Simulation summary

HSE06@PBE predicts that a (010)-oriented film of ZrSiN2F2 (approximately 7 Å thick, indexed in the ordered unit cell, with Cl on the outermost F sites) has a theoretical band-gap energy of 4.26 eV. SCAN gives Ga-site Ge (site 2 of 4) in Ga7P6As (Cm) (1 out of 14) (remark: doubtful: it includes the strain energy of another functional's geometry) a ΔE_sub of 1.81 eV. GGA-PBEsol gives the (11-20) surface of TlBiSeTe (R3m) (4.4 Å film) a theoretical lowest direct band-gap energy E_dir of 1.278 eV. GLLB-SC gives Ge4SnSiN8 (I-4) (remark: doubtful) a harmonic average of the effective mass of holes over crystal directions of 1.699 m₀. PET-OMat-S (machine-learned potential) predicts that BaHfS3 (barium hafnium sulfide) (P3m1) has a volume per atom of 25.5 Å³ per atom. PET-MAD-S 1.6 (machine-learned potential) predicts that Zr2CSn MAX phase (P63/mmc) has a ΔEf of -0.92 eV atom⁻¹. HSE06 hybrid DFT predicts that a sheet of C (under +2% of biaxial strain in its plane) has a theoretical energy gap between occupied and unoccupied states of 0.000 eV. AM05 gives the CdSiCS(11-20) surface (P3m1) (thickness t = 5.0 Å) a workfunction of 4.26 eV. PET-OMat-S (machine-learned potential) predicts that Y-site Sc in elpasolite Rb2NaYF6 (1 out of 4) has a ΔE_sub of 0.21 eV. optB88-vdW predicts that S-site Se (next to 3 Re) in SnReS4 (P-6m2) (1 out of 16) has a density of electronic states g(E) within roughly 0.4 eV on either side of the Fermi level of 0.350 states/eV per atom. GGA-PBEsol gives Co2ZrSi2 (I4/mmm) an a-axis length of 3.705 Å, a lattice parameter c of 9.584 Å, a calculated density of 6.698 g/cm^3, an average nearest-neighbour interatomic distance of 2.350 Å and a shortest interatomic distance of 2.221 Å. GGA-PBE gives the (10-10) surface of LaY (P63/mmc) (9.6 Å film) a density of electronic states g(E) within roughly 0.2 eV on either side of the Fermi level of 1.996 states/eV per atom.